{"formula": "SbH3SO4F6", "sg": "P-1", "xc": "r2SCAN+rVV10", "average Bader volume of Sb [Å³]": 8.1, "average Bader volume of H [Å³]": 1.2, "average Bader volume of S [Å³]": 3.6, "average Bader volume of O [Å³]": 16.1, "average Bader volume of F [Å³]": 15.0}
{"formula": "In2AlN3", "sg": "Cmc2_1, orthorhombic", "xc": "r2SCAN", "E_f [eV/atom]": -0.60}